Computed values

CsCl-type CaTl in Pm-3m by r2SCAN + Boltzmann transport with electron-phonon scattering (remark: this method missed its lab check on Hall coefficients for a constant mean free path) -> ordinary low-field Hall coefficient R$_{H}$ at 295 K (negative for electrons) 0.431 ×10⁻¹⁰ m³/C, lattice-scattering-limited Hall mobility at 295 K 2.7 cm2/V·s
CaRu$_{2}$P$_{2}$ (calcium ruthenium phosphide) in I4/mmm, tetragonal, relaxed using the r2SCAN functional by r2SCAN+SOC + Boltzmann transport with a constant mean free path (remark: the same calculation in r2SCAN missed its lab check) -> ordinary low-field Hall coefficient R$_{H}$ for B ∥ a at 295 K (negative for electrons) 2.31 ×10⁻¹⁰ m³/C, ordinary weak-field Hall coefficient at 295 K with the field along the c axis (negative for electron-like carriers) -3.52 ×10⁻¹⁰ m³/C, ordinary Hall coefficient R$_{0}$ in the weak-field limit at 295 K, averaged over directions (negative for electron-like carriers) 0.365 ×10⁻¹⁰ m³/C
HfCuSi (hafnium copper silicide) in Pnma, orthorhombic, structure optimized with r2SCAN, axes chosen so that c > a > b by PBEsol + Boltzmann transport with a constant relaxation time (remark: the same calculation in r2SCAN missed its lab check on Hall coefficients for a constant mean free path) -> ordinary low-field Hall coefficient R$_{H}$ for B ∥ a at 295 K (negative for electrons) 3.14 ×10⁻¹⁰ m³/C, low-field Hall coefficient R$_{0}$ for H ∥ b at T = 295 K 3.78 ×10⁻¹⁰ m³/C, ordinary weak-field Hall coefficient at 295 K with the field along the c axis (negative for electron-like carriers) 2.74 ×10⁻¹⁰ m³/C, ordinary Hall coefficient R$_{0}$ in the weak-field limit at 295 K, averaged over directions (negative for electron-like carriers) 3.22 ×10⁻¹⁰ m³/C
Li$_{2}$AuIn intermetallic in F$\bar{4}$3m, cubic, relaxed using the r2SCAN functional by LAK + Boltzmann transport with a constant relaxation time (remark: the same calculation in r2SCAN missed its lab check on Hall coefficients for a constant mean free path) -> ordinary low-field Hall coefficient R$_{H}$ at 295 K (negative for electrons) 1.20 ×10⁻¹⁰ m³/C